First-principles data

DFT-HSE06 gives Mg on Al's site next to Mg on Al's site in α-Al2O3 (space group R-3c) (charge +1, spin 3/2, about C1 symmetry, nucleus: Mg with 6 O at 1.94 to 2.18 Å, part of the defect, 1.99 Å from the atom with the most spin) (remark: the ground state is unsure) a quadrupole coupling eQVzz/h of ²⁵Mg of 11.9 MHz, a field-gradient asymmetry η of 0.66, a net spin on the atom (in its Voronoi cell) of 0.004 electrons, a net s spin on the atom (in its PAW sphere) of -0.003 electrons, a net p spin on the atom (in its PAW sphere) of -0.001 electrons and a net d spin on the atom (in its PAW sphere) of 0.002 electrons.